Calculated properties

Calculations on the reaction CH2NH2* → CH2* + NH2* on Mo(111) with harmonic transition-state theory on RPBE//rev-vdW-DF2 yield a log10(kf/s⁻¹) at 200 °C of 6.0, a log10(kf/s⁻¹) at 300 °C of 7.4, a log10(kf/s⁻¹) at 400 °C of 8.3 and a log10 of the backward rate constant in site⁻¹ s⁻¹ at 300 °C and unit coverages of -1.1. With harmonic transition-state theory on RPBE//rev-vdW-DF2, we obtain for the reaction RuCp2* → Ru(Cp)* + (Cp)* on Ru(0001) precovered with 7.5 NH per nm² (1.59 nm² cell) (remark: the barrier may be too high, as the path starts above the reactants' lowest state; DFT didn't follow the whole path; may be too fast, as any rise to the separated fragments isn't counted; the reactant is unbound in this method, so this means little) a log10(kf/s⁻¹) at 200 °C of -18.0, a log10(kf/s⁻¹) at 300 °C of -12.7 and a log10(kf/s⁻¹) at 400 °C of -8.9. With harmonic transition-state theory on r2SCAN+rVV10//rev-vdW-DF2, we obtain for C2H5(a) → C2H4(a) + H(a) on the Al-terminated (100) face of RuAl (remark: the same calculation in rev-vdW-DF2 missed its lab check on barriers) a log10(kf/s⁻¹) at 200 °C of 0.0, a log10(kf/s⁻¹) at 300 °C of 2.3, a log10(kf/s⁻¹) at 400 °C of 3.9 and a log10 of the backward rate constant in site⁻¹ s⁻¹ at 300 °C and unit coverages of 8.3. Calculations on the reaction Al(Me-amd)(CH3)2* → Al(CH3)2* + Me-amd* on Al-terminated θ-CuAl2(001) (Me-amd: N,N'-dimethylacetamidinate) with harmonic transition-state theory on optB88-vdW//rev-vdW-DF2 (remark: the same calculation in rev-vdW-DF2 missed its lab check on barriers) yield a log10(kf/s⁻¹) at 200 °C of 7.8, a log10(kf/s⁻¹) at 300 °C of 9.0, a log10(kf/s⁻¹) at 400 °C of 9.8, a log10 of the backward rate constant in site⁻¹ s⁻¹ at 300 °C and unit coverages of 11.9 and a base-10 logarithm of the reactive sticking coefficient at 300 °C of 0.0.